Calculated properties

1. In2SeS (Cm), 2D form, 1L: HSE06@PBE CBM depth below vacuum 4.18 eV
2. Hf2VRh (P4/mmm): r²SCAN electronic DOS in a window of about ±0.2 eV centered on the Fermi energy 0.981 states/eV per atom, average band velocity magnitude at EF 3.358 10⁵ m/s